DFT results

Within RPBE, the N_B-O_N complex in hexagonal boron nitride (Cs-symmetric defect with net charge 0, using measured cell parameters) is found to have a mean separation of the defect's oxygen atom from 2 neighbouring boron atoms of 1.389 Å and a mean N–N distance (defect N to 2 neighbours) of 1.408 Å.